AlH(CH3)Cl* → AlH(CH3)* + Cl* on the Al-terminated Al3Ta(110) surface
functional: harmonic transition-state theory on RPBE//rev-vdW-DF2
log10 of the forward rate constant in s⁻¹ (200 °C): 9.0
log10 of the forward rate constant in s⁻¹ (300 °C): 9.7
log10 of the forward rate constant in s⁻¹ (400 °C): 10.2
log10 of the backward rate constant in s⁻¹ (300 °C, per site at unit coverages): 12.4
log10 of the reaction probability per collision from the gas (300 °C): 0.0

CNC(CH3)NC(ads) → CH3CNC(ads) + CN(ads) on Ru(10-15)
functional: optB88-vdW//rev-vdW-DF2
remark: the same calculation in rev-vdW-DF2 missed its lab check
activation barrier from the adsorbed reactant: 0.58 eV

AlN(10-10), with one OH on each top Al and one H on each top N, etch step *Al + *OH + HCl(g) → *Al-Cl + H2O(g) (HCl turning OH into H2O), 0.93 nm² cell
functional: RPBE//r²SCAN+rVV10
remark: not checked against measurements; a higher saddle may lie on the way; the saddle covers only a later part of the step; the saddle covers only part of the step; the surface is metastable, as it has a lower form
reverse barrier (from the adsorbed products): 0.74 eV

neutral Ge atom interacting with a neutral Ba atom in vacuum, lowest electronic state found, head-on collision, by centre-of-mass energy
functional: scalar-relativistic MP2
remark: not checked against measurements
distance of closest approach (at 1000 eV): 0.669 Å
distance of closest approach (at 3000 eV): 0.4719 Å

Cl-elimination step SiCl3N(C(CH3)(NCH3))(CH3)(ad) → SiCl2N(C(CH3)(NCH3))(CH3)(ad) + Cl(ad) on the Ni/Si termination of NiSi(111)
functional: RPBE//rev-vdW-DF2
energy of the transition state relative to the gas-phase reactant: 1.43 eV

the aqueous cleavage of the Si-O bond of SiF3-OSi(OH)F2 (a cluster model of SiO2) by acid hydrolysis with H3O⁺, 3 further explicit waters, etchant at 1 mol/L, associative path
functional: PBE0-D3(BJ)/SMD//B3LYP-D4
remark: this method missed its lab check; probably too high, as the hydronium must stay beside the bond
Gibbs energy barrier at 25 °C (largest rise from the reactants or any minimum reached first): 70.6 kJ/mol
log10 of the Eyring rate per bond in s⁻¹ (25 °C, 1 mol/L of etchant): 0.4

amorphous InGaZnO_x (In/Ga/Zn molar ratio 1/1/4), O atom (bonded to 1 In, 1 Ga and 1 Zn; 2.87 Å from the defect) at interstitial H (charge -1; as a hydroxyl; nearest metals Zn at 2.2 Å, Zn at 2.3 Å, In at 2.5 Å, Zn at 2.7 Å and Zn at 2.9 Å)
functional: LAK on r²SCAN geometries
remark: such values missed their lab check; a learned potential made the glass; metals trap two of the electrons, and in HSE06 such forms are almost never as stable as charge +1; includes a lasting rearrangement of the glass
quadrupole coupling C_Q of ¹⁷O: 4.33 MHz

m-ZrO2(-111) hydroxylated with 4.5 bridging OH nm⁻², reaction O-H* + Ru(EtCp)2 → O-Ru(EtCp)* + EtCpH (Ru(EtCp)2 = bis(ethylcyclopentadienyl)ruthenium) at a full inhibitor layer of butanal (bound by butanal + H* → C4H9O*; 3.0 per nm²), less one molecule per cell,, 1.33 nm² cell
functional: r²SCAN+rVV10
remark: not checked against measurements
reaction energy (from the separated reactants to the adsorbed products): 1.26 eV

a (001) superlattice of rutile TiO2 and GeO2, 3 and 3 cation planes in turn, stress-free, space group Amm2, the ideal rutile cell's axes a ≤ b
functional: GGA-PBEsol
remark: the same calculation in PBEsol on the r2SCAN+rVV10 structure missed its lab check
optical permittivity along a: 5.69
optical permittivity along b: 5.69
optical permittivity along c: 6.42

m-hafnium(IV) oxide, Ir-for-Hf substitution, net spin 1 μB at charge 0 and 0 μB at charge -1
functional: r²SCAN + one-dimensional multiphonon theory with HSE06 coupling
remark: the host also self-traps holes; from an extrapolated curve; other routes probably dominate; such values missed their lab check badly, and real capture can be far faster
direct multiphonon capture cross-section at 300 K (hole capture at charge -1): 2.1e-20 cm²

hexagonal lanthanum sesquioxide (space group #164), C-for-O substitution, on the 1a site with 6 La + 6 O neighbours at a mean 2.94 Å
functional: DD-RSH-CAM
remark: r2SCAN misplaces the host's 4f levels; the host's gap may be too wide
transition level above valence band (+4/+2): 3.39 eV
transition level below conduction band (+4/+2): 2.90 eV
transition level above valence band (+2/0): 3.74 eV
transition level below conduction band (+2/0): 2.54 eV
transition level above valence band (0/-1): 3.78 eV
transition level below conduction band (0/-1): 2.51 eV

adsorbed SiBr2Cl2 on the Si termination of C49-TiSi2(021) (indexed with a < c < b)
functional: rev-vdW-DF2
remark: this method missed its lab check
adsorption energy (negative if bound): -0.41 eV
formation energy (against HCl(g), SiH4(g), HBr(g) and H2(g)): -3.47 eV

Ce-doped t-HfO2 (P42/nmc, 6.25% Ce on cation sites), clamped to the polar phase's (111) plane at -1% biaxial strain, in its own lowest orientation, one quasi-random Hf30Ce2O64 cell
functional: HSE06 on r²SCAN+rVV10 geometries
remark: not checked against measurements; the tetragonal cell is distorted, and is tetragonal only on average
calculated band gap (counting any defect levels): 4.22 eV

amorphous InGaZnO4, H atom (of a hydroxyl; nearest O at 0.973 and 2.18 Å; its O has Ga at 2.15 Å (which has 3 O), In at 2.30 Å (5 O), In at 2.40 Å (6 O)) at interstitial H (charge -1; as a hydroxyl; nearest metals In at 2.5 Å, Ga at 2.6 Å, Ga at 2.7 Å, In at 2.8 Å and Ga at 2.9 Å)
functional: LAK on r²SCAN geometries
remark: such values missed their lab check, which had only other elements; a learned potential made the glass; metals trap two of the electrons, and in HSE06 such forms are almost never as stable as charge +1
quadrupole coupling C_Q of ²H: 0.278 MHz
field-gradient asymmetry η: 0.04

amorphous In-Ga-Zn oxide (In:Ga:Zn = 2:1:1), O atom (bonded to 3 In and 1 Ga; 2.92 Å from the defect) at interstitial H (charge -1; as a hydroxyl; nearest metals Zn at 2.3 Å, In at 2.6 Å, In at 2.7 Å, In at 3.0 Å and In at 3.0 Å)
functional: HSE06 on r²SCAN geometries
remark: such values missed their lab check; a learned potential made the glass; it may ionize in a larger cell; metals trap two of the electrons, and in HSE06 such forms are almost never as stable as charge +1
quadrupole coupling C_Q of ¹⁷O: -2.32 MHz

reaction Mo(CH2CHCH2)Cp(CO)2* → Mo(CH2CHCH2)(CO)2* + (Cp)* on Mo(110)
functional: r²SCAN+rVV10//rev-vdW-DF2
remark: this method puts whole depositions too far uphill
reaction energy (each species adsorbed separately): -0.66 eV